DFT results

We ran HSE06 on CdSnGeZnO4 (Pm) and found that its cell volume per atom is 14.9 Å³/atom.
We ran HSE06 on Li5Cl4F (R-3m) and found that its calculated Eg^dir is 7.011 eV.
We ran revPBE0 on MgZnS2 (Pna21) and found that its calculated band gap is 4.70 eV.
We ran r²SCAN on MgSe (I-4m2) and found that its Γ-point frequency of the computational cell's topmost phonon branch is 307.1 cm⁻¹.
We ran LAK on TaNbFe (Imma) and found that its calculated band gap is 0.00 eV.
When TbCo2B2 (I4/mmm) is calculated with PBEsol (remark: not the ground state), the cell volume per atom is 11.3 Å³/atom.
When HfGa5 (Cmmm) is calculated with HSE06, the lowest q = 0 optical phonon frequency ν_opt (minus sign if imaginary) is 46.01 cm⁻¹.
When InB4N5 (I-4m2) is calculated with GFN1-xTB (tight binding), the cell volume per atom is 7.9 Å³/atom.
We ran DD-r2SCANH on HfSnGe2O8 (P2/m) and found that its calculated band gap is 4.31 eV.
When Li2SnGeSe2S2 (Fmm2) is calculated with r2SCAN+SOC, the calculated Eg^dir is 1.566 eV.
When NbCo2 (Immm) is calculated with LDA, the mean density of states in a window of roughly ±0.2 eV centred on EF is 1.424 states/eV per atom, the average vF is 2.298 10⁵ m/s, the spin polarization around the Fermi energy is -36.61 % and the largest local magnetic moment (spin contribution) is 0.662 μ_B.
We ran PBEsol on Sc2Ni2Pb (Immm) (remark: without LO-TO splitting) and found that its highest Γ-point phonon frequency is 266 cm⁻¹.
We ran LAK on Cd5S4Se (R3m) and found that its calculated Eg^dir is 1.486 eV.
When K2CaIBr3 (Cm) (+2% uniaxial strain along [010]) is calculated with r²SCAN, the a is 13.71 Å, the b-axis lattice constant is 4.433 Å, the unit cell dimension c is 9.318 Å, the mass density is 3.246 g cm⁻³, the average distance from each atom to its closest neighbor is 3.060 Å and the shortest I–X distance (X in the first shell) is 3.106 Å.
We ran PET-OMAD-S (machine-learned potential) on cubic double perovskite Ba2ZnWO6 (+1.2% biaxial strain in the (110) plane) and found that its total energy per atom referenced to zero strain is 2.892 meV/atom and its mean in-plane stress (negative in compression) is 2.852 GPa.
When BeHg2Zn2Se5 (I-4m2) is calculated with PBEsol (remark: without LO-TO splitting), the highest Γ-point phonon frequency is 468 cm⁻¹.